First-principles data

We ran r²SCAN on OS2Sc2 (C2/m, monoclinic) and found that its formation energy is -2.72 eV per atom.

When Li4P2O8·4H2O (P21/c, monoclinic) is calculated with r2SCAN+rVV10, the density is 2.02 g/cm³, the energy above competing phases is 60 meV/atom and the cohesive energy is 4.28 eV/atom.

We ran r2SCAN+rVV10 on the (10-1) surface of PaCl5 (C2/c) and found that its surface energy is 0.16 J/m².

When BeTe (F-43m) is calculated with r²SCAN, the density is 5.01 g/cm³, the energy above competing phases is -465 meV/atom and the cohesive energy is 3.50 eV/atom. Experiment gives BeTe (F-43m) a density of 5.09 g/cm³ (zincblende, calculated density) and a cohesive energy of 661 kJ/mol (heats of formation).